Calculated properties

1. beta-Ga$_{2}$O$_{3}$, substitutional carbon impurity at the oxygen site, charge +4, at a 4-fold site of Ga and a 3-fold site of O, C1 symmetry, local vibrational mode: the highest of 3 found about its light atoms: r2SCAN (remark: further local modes may be missing) share of the mode's kinetic energy (on the defect's C) 0.73, share of the mode's kinetic energy (on an O 1.28 Å from the defect's C) 0.18, share of the mode's kinetic energy (on an O 1.29 Å from the defect's C) 0.08
2. the reaction CH2OH* → CHOH* + H* on Al-terminated RuAl(100): harmonic transition-state theory on optB88-vdW//rev-vdW-DF2 (remark: the same calculation in rev-vdW-DF2 missed its lab check on barriers) log10 of the forward rate constant in s⁻¹ (200 °C) -6.5, log10 of the forward rate constant in s⁻¹ (300 °C) -3.1, log10 of the forward rate constant in s⁻¹ (400 °C) -0.6, log10 of the backward rate constant in s⁻¹ (300 °C, per site at unit coverages) 5.6
3. c-CCCHCH(O)CHCH/Ru(10$\bar{1}$5): RPBE//rev-vdW-DF2 (remark: the same calculation in rev-vdW-DF2 missed its lab check) formation energy (against H2O(g), CH4(g) and H2(g)) 8.39 eV
4. zinc-blende ZnS(110), with one H2S for each top Zn, a third of them split into SH and H, reaction S-H* + Hf(NMe2)4 → S-Hf(NMe2)3* + HNMe2 (first ligand exchange), 1.22 nm² surface cell: r2SCAN+rVV10 (remark: the reference surface relaxed to a lower form) zero-point correction to the adsorption energy before reaction 0.00 eV, zero-point correction to the reaction energy (from the separated reactants to the separated products) 0.11 eV
5. interstitial F in a non-crystalline In-Ga-Zn mixed oxide (In:Ga:Zn = 5:1:6 by moles of metal), site of a twofold-coordinated fluoride anion at charge -1, F–Zn and F–In distances of 2.12 and 2.12 Å respectively, Fermi energy at the conduction band edge, with respect to ½F$_{2}$: DD-PBE0 (remark: a learned potential made the glass; not checked against measurements; one site in one model) formation energy (charge -1) -3.14 eV
6. gas-phase dissociative ionization e⁻ + GeH3Ph → GeH3⁺ + Ph + 2 e⁻: PBE0-D3(BJ)//ωB97X-D3(BJ) (remark: not checked against measurements) thermochemical threshold energy at 0 K 11.63 eV
7. excess Ta atom in non-crystalline TaN, geometry-optimized from the largest cavities, site average: r2SCAN (remark: not checked against measurements; a learned potential made the glass) solution energy (against bulk Ta) 0.36 eV
8. amorphous InGaZnO4 of low density (5.53 g/cm³), 18 non-hydroxyl O atoms (those within 4 Å of the defect) at an O vacancy holding two H (charge +2; as one H on metal and a hydroxyl; the missing O was bonded to 2 In and 2 Zn; nearest metals In at 1.9 Å, In at 2.1 Å, Zn at 2.4 Å, Zn at 3.1 Å and Ga at 3.6 Å): r2SCAN (remark: not checked against measurements; a learned potential made the glass; without the cell's charged background, about 0.2 eV higher per unit of positive charge) mean initial-state O 1s binding-energy shift (relative to the same atoms without the defect) 0.26 eV
9. B1-SrO/B1-BaO (001) superlattice, alternating 2 and 2 cation layers, stress-free, space group P4/nmm: HSE06 on r2SCAN+rVV10 geometries (remark: not checked against measurements) calculated band gap 3.5 eV
10. Mg-doped wurtzite ZnO with Mg on 16.7% of cation sites, ε = 0% (biaxial), (0001) film, Zn$_{40}$Mg$_{8}$O$_{48}$ SQS supercell, collective wurtzite-to-wurtzite inversion via the layered-hexagonal geometry: HSE06 on r2SCAN+rVV10 geometries calculated band gap (at the transition state) 3.3 eV
11. Si in place of Hf at the 180° domain wall on (010) in polar orthorhombic (Pca21) Hf0.5Zr0.5O2, with the tetragonal pattern kept and the polar layers in register, cations ordered in planes that alternate along c, at -2% biaxial strain across the polar axis, charge 0, defect at (0, 0, 0) of the non-polar parent's cell, one defect per 53 Å² of wall: r2SCAN+rVV10 shortest bond of Si (at its best place at the wall) 1.67 Å, Bader charge of Si (at its best place at the wall) 3.30 e, shortest bond of Si (in its preferred domain) 1.69 Å, Bader charge of Si (in its preferred domain) 3.29 e
12. gaseous CF3SH, name: trifluoromethanethiol: ωB97X-D3(BJ) C-F bond length 1.338 Å, C-S distance 1.802 Å, S-H distance 1.339 Å